Computed values

According to r²SCAN, Na3Dy3HfS8 (R-3m) has a formation energy of -2.08 eV/atom. At the r²SCAN level, Fe2NiPt5 (Pbam) shows a formation energy of -0.29 eV/atom. At the r²SCAN level, Ba7In4 (P-6m2) shows a formation energy of -0.42 eV/atom. At the r²SCAN level, Ba6Au5Sn (Immm) shows a formation energy of -0.75 eV/atom. According to r²SCAN, UNp2HfN4 (P2/m) has a formation energy of -1.68 eV/atom. At the r²SCAN level, Na2TiSe3 (P21/m) shows a formation energy of -1.34 eV/atom. According to r²SCAN, LaScNi17 (R3m) has a formation energy of -0.12 eV/atom. At the r²SCAN level, Ca6Al2NF (Fm-3m) shows a formation energy of -1.04 eV/atom.